Calculated properties

Task: estimate the LDA on r2SCAN+rVV10 geometries result for a shorted FeCAP made of (111)-oriented Pca21 ZrO$_{2}$ and Ru(0001) electrodes (6 cation planes thick, hcp Ru strained to fit the film, abrupt single-domain model, polarization counted from cubic fluorite, with 1/2 O added and 1/2 H added for each outermost cation at its top interface, polarized toward the top interface) (remark: not checked against measurements).
Answer: internal electric field along the film normal (positive along the polarization) 3.6 MV/cm